Calculated properties

am-InGaZnO4 with a surface OH concentration of 6.9 per nm², Cl atom (bonded to Si; one of 2 alike) of intact adsorbed Si2Cl6, coverage 0.86 × 10¹⁴ cm⁻² by PBEsol ΔSCF on r2SCAN+rVV10 geometries (remark: its lab check passed, but had no case like this; one small patch, and a learned potential made the glass; the surface is metastable, as it has a lower form; at best metastable, as a reacted form is lower; a bond of the surface opens) → Cl 2p3/2 XPS peak position on a binding-energy scale zeroed at the adsorbate-free surface's vacuum level and calibrated with one measured line 204.41 eV
amorphous SiO2 with 4.1 F per nm², Cl atom (bonded to Hf; one of 4 alike) of intact adsorbed HfCl4, coverage 0.69 per nm² by r2SCAN ΔSCF on r2SCAN+rVV10 geometries (remark: its lab check passed, but had no case like this; one small patch, and a learned potential made the glass; the surface is metastable, as it has a lower form) → Cl 2p3/2 XPS peak position on a binding-energy scale zeroed at the adsorbate-free surface's vacuum level and calibrated with one measured line 205.39 eV
O-precovered Ru(0001) (0.25 ML, hcp sites, 2×2), Cl atom (bonded to Mo, and to Ru of the surface; one of 2 alike) of intact adsorbed MoCl5, coverage 0.99 × 10¹⁴ cm⁻² by RPBE ΔSCF on r2SCAN+rVV10 geometries (remark: its lab check passed, but had no case like this; at best metastable, as a reacted form is lower) → BE(Cl 2p3/2) relative to the Fermi edge with single-line experimental calibration 198.21 eV
clean (010) face of orthorhombic NiSi (Pnma, shortest axis b), Cl atom (bonded to Sn, and to Si of the surface; one of 2 alike) of intact adsorbed SnCl4, coverage 0.89 × 10¹⁴ cm⁻² by RPBE ΔSCF on r2SCAN+rVV10 geometries (remark: its lab check passed, but had no case like this; the thin slab distorts; the surface is metastable, as it has a lower form; partly dissociated, with a bond stretched by over 18%; at best metastable, as a reacted form is lower) → BE(Cl 2p3/2) relative to the Fermi edge with single-line experimental calibration 199.00 eV
pristine tungsten (110) substrate, Cl atom (in Cl3Mo; bonded to Mo, and to W of the surface) of the adsorbed product of the step MoCl4* → MoCl3* + Cl* (earlier: MoCl5 dissociates at its bond to Cl), coverage 0.88 × 10¹⁴ cm⁻² by RPBE ΔSCF on r2SCAN+rVV10 geometries (remark: its lab check passed, but had no case like this; the product may have lower forms) → BE(Cl 2p3/2) relative to the Fermi edge with single-line experimental calibration 198.92 eV
(2×2) phase of fcc-site O on Ir(111) at 1/4 ML coverage, Cl atom (bonded to Ir of the surface) of reacted SiH2Cl2 (split into ClHSi (on Ir and O), OH (with O from the slab, with no bond to the surface) and Cl (on Ir)), coverage 0.98 × 10¹⁴ cm⁻² by r2SCAN ΔSCF on r2SCAN+rVV10 geometries (remark: its lab check passed, but had no case like this; other products may be lower) → BE(Cl 2p3/2) relative to the Fermi edge with single-line experimental calibration 197.15 eV
pristine molybdenum (110) substrate, Cl atom (in Cl3Mo; bonded to Mo, and to Mo of the surface) of the adsorbed product of the step MoCl4* → MoCl3* + Cl* (earlier: MoCl5 dissociates at its bond to Cl), coverage 0.89 × 10¹⁴ cm⁻² by RPBE ΔSCF on r2SCAN+rVV10 geometries (remark: its lab check passed, but had no case like this; the product may have lower forms) → BE(Cl 2p3/2) relative to the Fermi edge with single-line experimental calibration 198.65 eV
pristine rhodium (111) substrate, Cl atom (in ClMoO2; bonded to Mo) of the adsorbed product of the step MoO2Cl2 → MoO2Cl* + Cl*, coverage 1.01 × 10¹⁴ cm⁻² by r2SCAN ΔSCF on r2SCAN+rVV10 geometries (remark: its lab check passed, but had no case like this; the product may have lower forms) → BE(Cl 2p3/2) relative to the Fermi edge with single-line experimental calibration 198.41 eV
am-Al2O3 with a surface F concentration of 7.2 at./nm², Cl atom (bonded to H, and to Al of the surface; donating an H bond to F) of intact adsorbed HCl, coverage 0.90 × 10¹⁴ cm⁻² by HSE06 ΔSCF on r2SCAN+rVV10 geometries (remark: its lab check passed, but had no case like this; one small patch, and a learned potential made the glass; the surface is metastable, as it has a lower form; a bond of the surface opens) → Cl 2p3/2 XPS peak position on a binding-energy scale zeroed at the adsorbate-free surface's vacuum level and calibrated with one measured line 207.13 eV
bare, unpassivated (110) RuAl, Cl atom (bonded to Si, and to Ru of the surface) of intact adsorbed SiH3Cl, coverage 1.00 × 10¹⁴ cm⁻² by PBEsol ΔSCF on r2SCAN+rVV10 geometries (remark: its lab check passed, but had no case like this; at best metastable, as a reacted form is lower) → BE(Cl 2p3/2) relative to the Fermi edge with single-line experimental calibration 200.19 eV
bare Cu(111), Cl atom (bonded to Sb) of intact adsorbed SbCl3, coverage 1.14 per nm² by r2SCAN ΔSCF on r2SCAN+rVV10 geometries (remark: its lab check passed, but had no case like this; at best metastable, as a reacted form is lower; a charge-transfer final state, so the main line may lie higher) → BE(Cl 2p3/2) relative to the Fermi edge with single-line experimental calibration 197.86 eV
(0001)-oriented β-Si3N4 with surface concentrations of 6.0 × 10¹⁴ NH2/cm² and 6.0 × 10¹⁴ NH/cm², Cl atom (bonded to Ge; Cl-Ge 2.19 Å; one of 2 alike) of intact adsorbed GeCl4, coverage 0.67 × 10¹⁴ cm⁻² by PBEsol ΔSCF on r2SCAN+rVV10 geometries (remark: its lab check passed, but had no case like this; a bond of the surface opens) → Cl 2p3/2 XPS peak position on a binding-energy scale zeroed at the adsorbate-free surface's vacuum level and calibrated with one measured line 202.60 eV
θ-TaN(0001), with a full layer of NH in the places of the next N, Cl atom (in Cl3Hf; bonded to Hf; accepting an H bond from N; one of 3 alike) of the adsorbed product of the step N-H* + HfCl4 → N-HfCl3* + HCl, coverage 1.12 × 10¹⁴ cm⁻² by PBEsol ΔSCF on r2SCAN+rVV10 geometries (remark: its lab check passed, but had no case like this; an idealized termination; the slab is probably too thin, so it may be 0.4 eV off; the product may have lower forms) → BE(Cl 2p3/2) relative to the Fermi edge with single-line experimental calibration 198.11 eV
am-HfO2 with a surface OH concentration of 6.7 per nm², Cl atom (bonded to Hf of the surface; accepting an H bond from O) of reacted SOCl2 (split into ClO2S (with O from the slab, on Hf) and Cl (on Hf)), coverage 0.84 × 10¹⁴ cm⁻² by HSE06 ΔSCF on r2SCAN+rVV10 geometries (remark: its lab check passed, but had no case like this; one small patch, and a learned potential made the glass; other products may be lower) → Cl 2p3/2 XPS peak position on a binding-energy scale zeroed at the adsorbate-free surface's vacuum level and calibrated with one measured line 201.95 eV
hydroxylated monoclinic ZrO2(-111), with 4.5 bridging OH per nm², Cl atom (in ClF; bonded to F, and to 2 O of the surface) of reacted ClF3 (split into ClF (on O) and 2 × F (on Zr)), coverage 0.75 per nm² by r2SCAN ΔSCF on r2SCAN+rVV10 geometries (remark: its lab check passed, but had no case like this; other products may be lower; less sure, as electrons probably drifted into a level that the hole pulls down) → Cl 2p3/2 XPS peak position on a binding-energy scale zeroed at the adsorbate-free surface's vacuum level and calibrated with one measured line 207.89 eV
bare Si(111), with adatoms and rest atoms (2×2), Cl atom (bonded to Si of the surface) of reacted HfCl4 (split into Cl3Hf (on Si) and Cl (on Si)), coverage 0.65 × 10¹⁴ cm⁻² by PBEsol ΔSCF on r2SCAN+rVV10 geometries (remark: its lab check passed, but had no case like this; the real surface's full reconstruction is left out; other products may be lower) → Cl 2p3/2 XPS peak position on a binding-energy scale zeroed at the adsorbate-free surface's vacuum level and calibrated with one measured line 203.88 eV
adsorbate-free (111) surface of CoSi2 with Si/Co/Si as its top three atomic layers, Cl atom (bonded to Si and Co of the surface) of reacted TaCl5 (split into Cl3Ta (on Co and Si), Cl (on Si) and Cl (on Co and Si)), coverage 0.91 × 10¹⁴ cm⁻² by r2SCAN ΔSCF on r2SCAN+rVV10 geometries (remark: its lab check passed, but had no case like this; other products may be lower) → BE(Cl 2p3/2) relative to the Fermi edge with single-line experimental calibration 198.71 eV